Calculated properties

Compound & System & Theory & Remark & Result \\
\hline
slab model of the orthorhombic Pca21 HfO$_{2}$ (101) surface (free-standing, 8 cation layers) & clean slab at -1.5% equibiaxial strain, polar axis along [001], surfaces named for the initial (as-cut) polarization direction & r2SCAN+rVV10 & not checked against measurements; the film left that phase as it relaxed, and what it became depends on the search; the k-mesh can miss a band edge & surface ionization energy at the positive end of the polarization 6.91 eV; ionization energy of the negative polar surface 6.90 eV; electron affinity (EA) on the face with positive polarisation charge 2.57 eV; P− surface electron affinity 2.57 eV; calculated band gap E$_{g}$ (counting any surface states) 4.34 eV \\
slab model of the monoclinic Hf$_{0.5}$Zr$_{0.5}$O$_{2}$ (110) surface (P21/c, free-standing, 8 cation layers) & clean (1×2) slab, Hf planes alternating with Zr planes & r2SCAN+rVV10 & the same calculation in HSE06 missed its lab check; the k-mesh can miss a band edge & ionization energy from the bulk VBM at the surface with the higher vacuum level 6.16 eV; bulk-referenced ionization potential on the side with the lower vacuum level 6.11 eV \\
slab model of the orthorhombic Pca21 ZrO$_{2}$ (011) surface (free-standing, 4 cation layers) & spontaneous polarization along c, positive termination gains 1 F⁻ and negative termination has 1 O swapped for F, both per 38 Å² & one-shot HSE06 on r2SCAN+rVV10 orbitals and geometries & not checked against measurements; the k-mesh can miss a band edge & surface ionization energy at the positive end of the polarization 9.02 eV; ionization energy of the negative polar surface 7.22 eV; electron affinity (EA) on the face with positive polarisation charge 3.68 eV; P− surface electron affinity 1.89 eV; calculated band gap E$_{g}$ (counting any surface states) 5.33 eV \\
unsupported ultrathin film of rutile-phase TiO$_{2}$ (P42/mnm) consisting of 2 cation planes parallel to (100) & zero adsorbate coverage & one-shot HSE06 on r2SCAN+rVV10 orbitals and geometries & not checked against measurements; the film left that phase as it relaxed, and what it became depends on the search; the k-mesh can miss a band edge & mean ionization potential (IP) of the top and bottom surfaces 9.76 eV \\